## all-amorphous HfO₂-on-InGa₃Zn₂O₈ stack, added Al atom (bonded to 5 O at 1.80 to 1.94 Å; 1.2 Å into the amorphous InGa3Zn2O8 from the interface) at Al on Ga's site with added H (charge +1; 1.4 Å into the amorphous InGa3Zn2O8 from the interface) in a stack
DFT-HSE06 results
remark: one small model of the interface
IAO partial charge on Al in the ground state: 1.19 e

## β-phase Ga₂O₃(2̄01) with an amorphous Al₂O₃ overlayer, Al atom (bonded to 4 O at 1.78 to 1.86 Å; 1.7 Å from the defect's centre; 3.0 Å into the amorphous Al2O3 from the interface) at an O vacancy (charge +2; 1.9 Å into the amorphous Al2O3 from the interface) in a stack
DFT-HSE06 results
remark: one small model of the interface; the glass has partly ordered
IAO partial charge on Al in the ground state: 1.36 e